DFT results

We ran r²SCAN on BiSrBa2O6 in R-3 and found that its oxygen site moment is 0.16 μB. When InHfSc2 in P2_1/m is calculated with r²SCAN, the hafnium site moment is 0.34 μB and the indium site moment is -0.03 μB. When Ti3Am2O8 in C2/m is calculated with r2SCAN+U, the americium site moment is 5.76 μB. We ran r2SCAN+U on FeGdKO3 in Cmcm and found that its gadolinium site moment is 6.84 μB and its iron site moment is -3.12 μB. We ran r2SCAN+rVV10 on Pa3NaRb3Se8 in R-3m and found that its protactinium site moment is 0.95 μB. When Rb2CePuS4 in P2/m is calculated with r2SCAN+rVV10, the cerium site moment is -0.98 μB and the plutonium site moment is 4.75 μB. We ran r2SCAN+U on SrLa3Mn3CrO12 in R3 and found that its chromium site moment is -2.34 μB. We ran r²SCAN on ZrPu3Li4Se8 in R-3m and found that its plutonium site moment is 4.92 μB and its zirconium site moment is 0.28 μB. We ran r2SCAN+rVV10 on CoC6O2N6H8 in C2/m and found that its cobalt site moment is 2.59 μB. When CuNi5Co2 in Immm is calculated with r²SCAN, the cobalt site moment is 2.00 μB. When ULi2S3 in C2/m is calculated with r²SCAN, the uranium site moment is 1.91 μB. We ran r²SCAN on Zn9Zr2La in R-3m and found that its lanthanum site moment is 0.08 μB and its zirconium site moment is 0.60 μB. When InNi6Ti in P4/mmm is calculated with r²SCAN, the titanium site moment is -0.08 μB. When KEuSiS4 in P21 is calculated with r²SCAN, the europium site moment is 6.35 μB. When RhCa3Ba in P6_3/mmc is calculated with r²SCAN, the barium site moment is 0.15 μB and the rhodium site moment is 0.08 μB. When PaCs2I2Br4 in C2/m is calculated with r2SCAN+rVV10, the protactinium site moment is 0.97 μB.